DFT results

Si(111), with one H on each top Si atom, etch step (*Si)Si(OH)3 + H(g) → *Si• + SiH(OH)3(g) (H• breaking the last Si-Si back bond), 1.15 nm² cell; RPBE//r2SCAN+rVV10 (remark: r2SCAN+rVV10 missed its lab check on barriers; a lower path may exist; a state is metallic, and so sensitive to the k-mesh; semilocal DFT tends to lower or remove radicals' barriers); energy of the transition state with respect to the infinitely separated reactants: 0.49 eV
amorphous SiBCN with 8% H (modelled as Si28B24N54C8H10), reaction B-N + CH3OH → B-OCH3 + H-N of one molecule with one B-N bond, at one 1.43 Å bond picked as typical, with the attacked B bonded to 2 N and 1 C, and the leaving N to 2 B and 1 Si at angles of 107° and 120° to the bond; PBE0-D3(BJ) on r2SCAN+rVV10 geometries (remark: barely checked against measurements; the glass is a bond-switching model; other bonds change too; this glass's gap and easiest reactions may be those of defects; probably about 0.2 eV too low, to judge by coupled cluster on molecules; the highest of 2 saddles; the H passes by way of another atom; the attacked bond doesn't fully break); ETS (vs. free gas + empty glass): 0.79 eV; barrier height from the molecule's lowest-energy configuration adjacent to the bond: 1.70 eV
Al3O3N with an amorphous structure, reaction Al-O + H2 → Al-H + H-O of one molecule with one Al-O bond, at one 1.79 Å bond picked as typical, with the attacked Al bonded to 2 O and 2 N, and the leaving O to 3 Al at angles of 119° and 139° to the bond; rev-vdW-DF2 on r2SCAN+rVV10 geometries (remark: barely checked against measurements; a learned potential made the glass; other bonds change too; probably about 0.2 eV too low, to judge by coupled cluster on molecules; the search is unsure in glasses with a metal; the attacked bond doesn't fully break); ETS (vs. free gas + empty glass): 2.67 eV
Si40C44H60 model of a-SiC:H at 42 at% H, reaction Si-CH3 + H2S → Si-SH + CH4 of one molecule with one Si-CH3 bond, at one 1.89 Å bond picked for a low product, with the attacked Si bonded to 4 C, and the leaving C to 3 H and 1 Si at angles of 104°, 109° and 122° to the bond; r2SCAN+rVV10 (remark: barely checked against measurements; the glass is a bond-switching model; probably about 0.2 eV too low, to judge by coupled cluster on molecules; the highest of 2 saddles); ETS (vs. free gas + empty glass): 1.97 eV; barrier height from the molecule's lowest-energy configuration adjacent to the bond: 2.02 eV
H-containing amorphous SiOCN (11 at.% H, simulated as Si40O40N18C10H14), reaction Si-N + CH3OH → Si-OCH3 + H-N of one molecule with one Si-N bond, at one 1.74 Å bond picked for a low transition state, with the attacked Si bonded to 1 O and 3 N, and the leaving N to 3 Si at angles of 110° and 115° to the bond; PBE0-D3(BJ) on r2SCAN+rVV10 geometries (remark: barely checked against measurements; the glass is a bond-switching model; probably about 0.2 eV too low, to judge by coupled cluster on molecules; the attacked bond doesn't fully break); ETS (vs. free gas + empty glass): 0.12 eV; barrier height from the molecule's lowest-energy configuration adjacent to the bond: 0.90 eV
silicon-rich amorphous SiN:H network in which H makes up 13% of the atoms (Si52N56H16 cell), reaction Si-Si + H2 → Si-H + H-Si of one molecule with one Si-Si bond, at one 2.43 Å bond picked as typical, with the attacked Si bonded to 1 H, 2 N and 1 Si, and the leaving Si to 3 N and 1 Si at angles of 91°, 98° and 145° to the bond; PBE0-D3(BJ) on r2SCAN+rVV10 geometries (remark: barely checked against measurements; the glass is a bond-switching model; other bonds change too; probably about 0.2 eV too low, to judge by coupled cluster on molecules); ETS (vs. free gas + empty glass): 2.22 eV; barrier height from the molecule's lowest-energy configuration adjacent to the bond: 2.36 eV
OH-terminated amorphous SiO2 (4.1 OH nm⁻²), etch step (*O)SiF3 + HCl(g) + NH3(g) → *OH + NH3(g) + SiClF3(g) (HCl breaking the last Si-O back bond, with NH3 as the proton's relay; once the site has reacted with 2 HF), at the Si that starts bonded to F at 1.56, F at 1.57, F at 1.57 and O at 1.60 Å, whose 1.60 Å bond breaks, 1.45 nm² cell; RPBE//r2SCAN+rVV10 (remark: r2SCAN+rVV10 missed its lab check on barriers; a barrierless path may exist; a higher saddle may lie on the way; one patch of a glass that a learned potential made; one site of one small amorphous model; the saddle covers only a later part of the step; the surface is metastable, as it has a lower form); energy of the transition state with respect to the infinitely separated reactants: 0.30 eV
GaN(0001) with every top Ga atom capped, three in four by OH and one in four by H2O, reaction O-H* + AlMe3 → O-AlMe2* + CH4 (first ligand exchange), 1.05 nm² cell; RPBE//r2SCAN+rVV10 (remark: r2SCAN+rVV10 missed its lab check on barriers; the polar slab has an unscreened field); ETS − E(separated reactants): 0.21 eV; reverse reaction barrier relative to the adsorbed product state: 2.03 eV
As2Se3 with an amorphous structure, reaction As-As + HCl → As-Cl + H-As of one molecule with one As-As bond, mean over 3 typical bonds; PBE0-D3(BJ) on r2SCAN+rVV10 geometries (remark: barely checked against measurements; a learned potential made the glass; probably about 0.2 eV too low, to judge by coupled cluster on molecules; many such bonds gave no path; at some sites the attacked bond doesn't fully break); ETS (vs. free gas + empty glass): 1.33 eV; barrier height from the molecule's lowest-energy configuration adjacent to the bond: 1.53 eV
borophosphosilicate glass (BPSG) with 3 B and 2 P atoms per 14 Si atoms (Si28B6P4O75 cell), reaction Si-O + H2S → Si-SH + H-O of one molecule with one Si-O bond, lowest found in a search over such bonds; r2SCAN+rVV10 (remark: barely checked against measurements; the glass is a bond-switching model; probably about 0.2 eV too low, to judge by coupled cluster on molecules; includes a lasting rearrangement of the glass); ETS (vs. free gas + empty glass): 0.98 eV
amorphous WO3, reaction W-O + NH3 → W-NH2 + H-O of one molecule with one W-O bond, at one 1.93 Å bond picked as typical, with the attacked W bonded to 6 O, and the leaving O to 2 W at an angle of 109° to the bond; r2SCAN+rVV10 (remark: barely checked against measurements; a learned potential made the glass; its cells are open ones, with large voids; probably about 0.2 eV too low, to judge by coupled cluster on molecules; the search is unsure in glasses with a metal; the attacked bond doesn't fully break); ETS (vs. free gas + empty glass): 0.56 eV; barrier height from the molecule's lowest-energy configuration adjacent to the bond: 1.40 eV
amorphous Hf2Si2O5N2, reaction Si-N + H2 → Si-H + H-N of one molecule with one Si-N bond, at one 1.71 Å bond picked for a low transition state, with the attacked Si bonded to 2 O and 2 N, and the leaving N to 1 Si and 3 Hf at angles of 84°, 123° and 134° to the bond; r2SCAN on r2SCAN+rVV10 geometries (remark: barely checked against measurements; a learned potential made the glass; other bonds change too; probably about 0.2 eV too low, to judge by coupled cluster on molecules; the search is unsure in glasses with a metal; the attacked bond doesn't fully break; a higher saddle may lie on the way); ETS (vs. free gas + empty glass): 1.48 eV; barrier height from the molecule's lowest-energy configuration adjacent to the bond: 1.28 eV
Zr2Al2O7 with an amorphous structure, reaction Zr-O + HBr → Zr-Br + H-O of one molecule with one Zr-O bond, at one 2.19 Å bond picked as typical, with the attacked Zr bonded to 7 O, and the leaving O to 1 Al and 3 Zr at angles of 101°, 105° and 114° to the bond; r2SCAN on r2SCAN+rVV10 geometries (remark: barely checked against measurements; a learned potential made the glass; other bonds change too; probably about 0.2 eV too low, to judge by coupled cluster on molecules; the search is unsure in glasses with a metal; the highest of 2 saddles; the attacked bond doesn't fully break); ETS (vs. free gas + empty glass): 4.69 eV; barrier height from the molecule's lowest-energy configuration adjacent to the bond: 0.25 eV
amorphous Ta3N5, reaction Ta-N + NH3 → Ta-NH2 + H-N of one molecule with one Ta-N bond, at one 2.06 Å bond picked as typical, with the attacked Ta bonded to 5 N, and the leaving N to 4 Ta at angles of 100°, 112° and 134° to the bond; rev-vdW-DF2 on r2SCAN+rVV10 geometries (remark: barely checked against measurements; a learned potential made the glass; other bonds change too; probably about 0.2 eV too low, to judge by coupled cluster on molecules; the search is unsure in glasses with a metal; the attacked bond doesn't fully break); ETS (vs. free gas + empty glass): 2.28 eV
clean (-111)-oriented slab of monoclinic HfO2, ligand transfer O* + BBr3 → O-BBr2* + Br*, which hands Br to a top Hf atom (originally bonded to 6 O), 1.31 nm² cell; r2SCAN+rVV10 (remark: not checked against measurements; a higher saddle may lie on the way; the saddle covers only a later part of the step); ETS − E_separated reactants: -2.92 eV
OSG network (SiCOH) of composition Si32C16O48H32 whose bridging units are 25% CH2, reaction Si-C + HBr → Si-Br + H-C of one molecule with one Si-C bond, at one 1.85 Å bond picked as typical, with the attacked Si bonded to 2 O and 2 C, and the leaving C to 2 H and 2 Si at angles of 109°, 109° and 110° to the bond; r2SCAN on r2SCAN+rVV10 geometries (remark: barely checked against measurements; the glass is a bond-switching model; probably about 0.2 eV too low, to judge by coupled cluster on molecules); ETS (vs. free gas + empty glass): 1.76 eV; barrier height from the molecule's lowest-energy configuration adjacent to the bond: 1.22 eV
amorphous InGaZnO4, reaction Zn-O + CH3OH → Zn-OCH3 + H-O of one molecule with one Zn-O bond, at one 1.99 Å bond picked as typical, with the attacked Zn bonded to 5 O, and the leaving O to 3 Zn and 1 Ga at angles of 101°, 105° and 132° to the bond; r2SCAN+rVV10 (remark: barely checked against measurements; a learned potential made the glass; other bonds change too; probably about 0.2 eV too low, to judge by coupled cluster on molecules; the search is unsure in glasses with a metal; a higher saddle may lie on the way); ETS (vs. free gas + empty glass): 3.62 eV; barrier height from the molecule's lowest-energy configuration adjacent to the bond: 0.32 eV
MgSiO3 with an amorphous structure, reaction Mg-O + NH3 → Mg-NH2 + H-O of one molecule with one Mg-O bond, lowest found in a search over such bonds; r2SCAN+rVV10 (remark: barely checked against measurements; a learned potential made the glass; probably about 0.2 eV too low, to judge by coupled cluster on molecules; the search is unsure in glasses with a metal; the attacked bond doesn't fully break); ETS (vs. free gas + empty glass): -0.02 eV
LaAlO3 with an amorphous structure, reaction La-O + CH3OH → La-OCH3 + H-O of one molecule with one La-O bond, at one 2.33 Å bond picked as typical, with the attacked La bonded to 7 O, and the leaving O to 1 Al and 2 La at angles of 98° and 131° to the bond; r2SCAN on r2SCAN+rVV10 geometries (remark: barely checked against measurements; a learned potential made the glass; other bonds change too; probably about 0.2 eV too low, to judge by coupled cluster on molecules; the search is unsure in glasses with a metal; the attacked bond doesn't fully break; includes a lasting rearrangement of the glass; a higher saddle may lie on the way); ETS (vs. free gas + empty glass): 2.31 eV
GeSe with an amorphous structure, reaction Ge-Se + NH3 → Ge-NH2 + H-Se of one molecule with one Ge-Se bond, at one 2.5 Å bond picked for a low transition state, with the attacked Ge bonded to 2 Se, and the leaving Se to 2 Ge at an angle of 93° to the bond; r2SCAN+rVV10 (remark: barely checked against measurements; a learned potential made the glass; probably about 0.2 eV too low, to judge by coupled cluster on molecules; the attacked bond doesn't fully break); ETS (vs. free gas + empty glass): 1.25 eV; barrier height from the molecule's lowest-energy configuration adjacent to the bond: 1.81 eV
porous organosilicate glass (SiCOH) with a CH3:Si ratio of 2:3 (Si27C18O45H54 model), reaction Si-O + H2S → Si-SH + H-O of one molecule with one Si-O bond, lowest found in a search over such bonds; PBE0-D3(BJ) on r2SCAN+rVV10 geometries (remark: barely checked against measurements; the glass is a bond-switching model; probably about 0.2 eV too low, to judge by coupled cluster on molecules); ETS (vs. free gas + empty glass): 1.40 eV
GeO2 with an amorphous structure, reaction Ge-O + HBr → Ge-Br + H-O of one molecule with one Ge-O bond, at one 1.75 Å bond picked for a low transition state, with the attacked Ge bonded to 4 O, and the leaving O to 2 Ge at an angle of 127° to the bond; PBE0-D3(BJ) on r2SCAN+rVV10 geometries (remark: barely checked against measurements; a learned potential made the glass; probably about 0.2 eV too low, to judge by coupled cluster on molecules; the highest of 2 saddles); ETS (vs. free gas + empty glass): 0.01 eV; barrier height from the molecule's lowest-energy configuration adjacent to the bond: 0.52 eV
borosilicate glass with a 4:15 molar ratio of boron to silicon (model composition Si30B8O72), reaction Si-O + HCl → Si-Cl + H-O of one molecule with one Si-O bond, at one 1.62 Å bond picked as typical, with the attacked Si bonded to 4 O, and the leaving O to 2 Si at an angle of 151° to the bond; r2SCAN+rVV10 (remark: barely checked against measurements; the glass is a bond-switching model; probably about 0.2 eV too low, to judge by coupled cluster on molecules); ETS (vs. free gas + empty glass): 1.53 eV; barrier height from the molecule's lowest-energy configuration adjacent to the bond: 1.98 eV
Si32P4O74 model of phosphosilicate glass with one phosphorus atom per eight silicon atoms, reaction Si-O + H2S → Si-SH + H-O of one molecule with one Si-O bond, at one 1.63 Å bond picked for a low transition state, with the attacked Si bonded to 4 O, and the leaving O to 2 Si at an angle of 127° to the bond; rev-vdW-DF2 on r2SCAN+rVV10 geometries (remark: barely checked against measurements; the glass is a bond-switching model; probably about 0.2 eV too low, to judge by coupled cluster on molecules); ETS (vs. free gas + empty glass): 0.99 eV; barrier height from the molecule's lowest-energy configuration adjacent to the bond: 1.26 eV